Calculated properties

[DD-RSH-CAM] zircon-type hafnium(IV) silicate, N interstitial (remark: this charge state isn't settled): closest nitrogen–oxygen distance, charge state +3 = 1.23 Å, closest nitrogen–oxygen distance, charge state 0 = 1.33 Å, closest nitrogen–oxygen distance, charge state -1 = 1.46 Å, closest nitrogen–silicon distance, charge state -3 = 1.80 Å
[r2SCAN on r2SCAN+rVV10 geometries] bare Ge(100), with buckled dimers (p(2×2)), surface Ge atom (bonded to 2 Ge, and to N of the adsorbate; 0.7 Å below the adsorbate-free surface's top heavy atom) beside reacted NH (inserted into a surface Ge-Ge bond), coverage 0.78 per nm² (remark: other products may be lower): ground-state q_Bader(Ge) = 0.63 e
[r2SCAN+rVV10] (101) face of α-cristobalite (SiO₂) bearing 4.9 single silanols (≡Si–OH) per square nanometre, reaction O-SiH3* + Me2NNH2 → O-SiH2(NHNMe2)* + H2 (co-reactant's ligand exchange; following O-H* + SiH3(NiPr2) → O-SiH3* + HNiPr2; the grafted Si is bonded to one O of the surface), in-plane supercell area of 1.63 nm²: equilibrium length of the product's newly created Si-N bond = 1.74 Å, equilibrium length of the product's newly created H-O bond = 1.00 Å
[binary-encounter-Bethe (BEB) theory on G0W0 levels//ωB97X-D3(BJ)] gaseous Ga(MeCp)Me, name: methyl(methylcyclopentadienyl)gallium (remark: this method missed its lab check): maximum total electron-impact ionization cross section = 22.2 Å²
[PBEsol on r2SCAN+rVV10 geometries] zero-bias junction of w-Al₀.₈₆B₀.₁₄N(0001) with Nb-terminated NbN(111) on both sides, single-domain film of 8 cation layers, zigzag-chain ordering of the minority cation, NaCl-type NbN coherently strained to the film (remark: the same calculation in HSE06 missed its lab check; an electrode reconstructed; an interface reacted): n-type Schottky barrier with polarisation pointing away from the interface = 1.68 eV, n-type Schottky barrier with polarisation pointing towards the interface = 2.07 eV, hole barrier height for polarization directed away from the interface = 2.76 eV, φBp at the interface where P points from the film into the electrode = 2.36 eV
[DD-r2SCAN] monoclinic HfO2 [P21/c], Ti on Hf's site next to interstitial N, net spin 0 μB at charge -1 and 1 μB at charge -2, in a metastable form at charge -2 (remark: one charge is never the lowest (negative U); one vibration describes it poorly; the host also self-traps holes; such values missed their lab check): emission linewidth at 0 K for hole capture by the -2 charge state = 0.43 eV
[HSE06 on r2SCAN+rVV10 geometries] wurtzite AlN carrying Si on the cation sublattice at 8.33% site occupancy and C on the anion sublattice at 8.33% site occupancy, relaxed lattice parameters and positions (zero stress), one Al₄₄Si₄C₄N₄₄ SQS, no configurational averaging (remark: this method missed its lab check): calculated VBM–CBM gap (counting any defect levels) = 4.92 eV
[optB86b-vdW on r2SCAN geometries] cubic hafnium(III) nitride (HfN) [Fm3̄m], Gaᵢ diffusion (remark: not checked against measurements): energy cost of the true interstitial over the most stable form, where it replaces a host atom on its site = 3.00 eV
[CCSD(T)//ωB97X-D3(BJ)] gaseous BCl2(NEt2), name: dichloro(diethylamino)borane (remark: not checked against measurements): adiabatic ionization potential = 9.00 eV
[r2SCAN on HSE06 geometries] 3C-carborundum [F4̄3m], C-on-Si antisite defect neighboring a C-on-Si antisite defect, 3C polytype, charge +1, spin 1/2, about Cs symmetry, nucleus: C with 4 C at 1.57 to 1.67 Å, part of the defect, 1.57 Å from the atom with the most spin: integrated spin magnetization in the atom's Voronoi volume = -0.012 electrons
[LAK on r2SCAN geometries] a-InGaZnO (In:Ga:Zn = 2:3:1), In atom (bonded to 4 O; to 5 O without the defect; 2.87 Å from the defect) at an O vacancy (charge +2; the missing O was bonded to 2 In and 2 Ga; nearest metals Ga at 2.4 Å, In at 2.5 Å, Ga at 2.6 Å, In at 2.9 Å and In at 3.6 Å) (remark: such values missed their lab check, which had only other elements; a learned potential made the glass): ¹¹⁵In C_Q = 303 MHz
[DD-PBE0 on HSE06 geometries] elemental silicon (Si), Se on a lattice site neighboring Ge on a lattice site, charge +1, spin 1/2, about C3v symmetry, nucleus: Ge with 3 Si at 2.37 to 2.38 Å and 1 Se at 2.66 Å, part of the defect and with the most spin (remark: probably depends on the cell's size; the isotropic part lacks core polarization): isotropic component of the germanium-73 hyperfine tensor = -6.61 MHz, anisotropic ⁷³Ge hyperfine coupling constant b (A∥ = a + 2b) = -6.55 MHz
[HSE06+D3(BJ)] interstitial H near the interface of amorphous HfO2 on monolayer MoS2, 0.2 Å into the amorphous HfO2 from interface 1, bonded to 1 O at charge +1, bonded to 1 Hf at charge -1 (remark: one site in one model; one charge is only metastable; this method missed its lab check; includes rebonding): ΔQ (+1/-1) = 9.8 amu^½ Å
[DD-r2SCAN] zinc-blende ZnSe [F-43m], In on Zn's site next to a vacancy of Se, in its lowest form at each charge (remark: not checked against measurements): lowest eigenvalue of the elastic dipole tensor in charge state +1, with the Fermi level at the VBM (positive for lattice expansion) = 0.6 eV, middle principal elastic dipole moment at charge +1, Fermi level at VBM (sign convention: positive expands the crystal) = 3.3 eV, maximum eigenvalue of the elastic dipole tensor Pij for q = +1 and EF = E_VBM (positive = expansive) = 3.3 eV
[HSE06] aluminium nitride (AlN), Y-for-Al substitution neighboring a Ti-for-Al substitution, charge -1, spin 1, about Cs symmetry, nucleus: Al with 4 N at 1.84 to 1.90 Å, 3.15 Å from the atom with the most spin, mean of 2 alike: e²qQ/h of ²⁷Al = -3.81 MHz, quadrupole asymmetry parameter = 0.47, integrated spin magnetization in the atom's Voronoi volume = 0.008 electrons, integrated s spin density inside the atomic PAW sphere = 0.001 electrons, p-projected spin magnetization within the atom's PAW sphere = 0.002 electrons, d contribution to the site's PAW-sphere spin magnetisation = 0.001 electrons
[r2SCAN] a-InGaZnO (In:Ga:Zn = 1:4:1), Ga atom (bonded to 4 O; 3.89 Å from the defect) at an O vacancy (charge +2; the missing O was bonded to 2 Ga and 1 Zn; nearest metals Ga at 1.9 Å, Zn at 2.1 Å, Ga at 2.6 Å, Ga at 3.4 Å and Ga at 3.4 Å) (remark: such values missed their lab check; a learned potential made the glass; includes a lasting rearrangement of the glass): ⁷¹Ga quadrupole coupling constant (C_Q) = 17.1 MHz, η (EFG) = 0.41
[r2SCAN ΔSCF on HSE06 geometries] amorphous Al2O3 on amorphous InGaZn4O7, Zn atom (bonded to 4 O at 1.90 to 2.03 Å; 2.9 Å from the defect's centre; 5.3 Å into the amorphous InGaZn4O7 from the other interface) at interstitial H (charge +1; 6.9 Å into the amorphous InGaZn4O7 from the interface) in a stack (remark: atoms' shifts narrowly missed their lab check; one small model of the interface; atoms move off their sites): ΔBE (Zn 2p, same atom, with defect minus without) = 0.71 eV
[TASK] Hf on Si's site near the interface of SiO2 on the polar faces of 4H-SiC, 2.5 Å into the amorphous SiO2 from interface 2, the C face, (000-1), of 4H-SiC against SiO2, at a site bonded to 1 C + 3 O (remark: one site in one model; one charge is only metastable; includes a wider rearrangement of the stack; its rebonding leaves an atom further out short of a bond; the same calculation in HSE06 missed its lab check): +2/+1 CTL referenced to the 4H-SiC VBM = -0.25 eV
[PBEsol] hexagonal cobalt metal (Co) [P6₃/mmc], uniaxial deformation normal to the (0001) planes, Poisson effect suppressed: σ_true at 1.2% tensile strain = 5.30 GPa, σ_true at 3% tensile strain = 12.4 GPa, σ_true at 6% tensile strain = 21.8 GPa, σ_true at 9% tensile strain = 29.0 GPa
[transition-state theory on RPBE with PBEsol's prefactor] a single Nb adatom on Rh(111) (remark: the same calculation in r2SCAN+rVV10 missed its lab check on barriers): jump rate per path along the easiest diffusion direction at 25 °C = 2.2e+06 s⁻¹, jump rate per path along the easiest diffusion direction at 100 °C = 3.7e+07 s⁻¹, jump rate per path along the easiest diffusion direction at 250 °C = 9.3e+08 s⁻¹, jump rate per path along the easiest diffusion direction at 400 °C = 5.6e+09 s⁻¹
[r2SCAN] a-InGaZnO (In:Ga:Zn = 4:1:1), Zn atom (neighbours O at 1.91, 2.02, 2.09, 2.10 and 2.37 Å; nearest metal In at 2.99 Å), no defects, quench #5 (remark: not checked against measurements; a learned potential made the glass): ΔEB(Zn 1s, initial state) with respect to the pristine-film Zn average = -0.23 eV
[PBEsol on r2SCAN+rVV10 geometries] (La_Hf, V_O) defect pair at the 180° domain wall parallel to (110) in the polar orthorhombic Pca2₁ phase of Hf₀.₅Zr₀.₅O₂, polar layers in register with the tetragonal pattern reversed, cation planes alternating along c, +1 charge state, complex at non-polar parent-cell coordinates (0, 0, 0) and (0.25, -0.25, -0.25), 3-fold O site, one defect per 74 Å² wall area, wall motion with O crossing the cation layer plane (remark: not checked against measurements; depends on the cell's width): domain-wall propagation barrier in the absence of the defect, at equal wall area = 0.256 eV
[rev-vdW-DF2] a 2-atom Co cluster on bare monoclinic WO3(001), lowest form found, unreacted with the surface (remark: the same calculation in r2SCAN+rVV10 missed its lab check; an atom lies within the surface): energy per atom relative to the bulk metal = 1.47 eV, cluster binding energy per atom with respect to atoms in vacuum (> 0 if bound) = 3.70 eV
[HSE06] rutile tin(IV) oxide [P4₂/mnm], C-for-O substitution, q = -1, spin S = 1/2: d(C–Sn) to the closest Sn atom = 2.06 Å, C–Sn stretching force constant for the nearest Sn atom = 15.5 eV/Å², C–Sn distance (2nd to 3rd nearest Sn atoms) = 2.07 Å, C–Sn stretching force constant for the 2nd to 3rd nearest Sn atoms = 14.1 eV/Å², d(C–O) to the closest O atom = 2.73 Å, C–O stretching force constant for the nearest O atom = 4.2 eV/Å²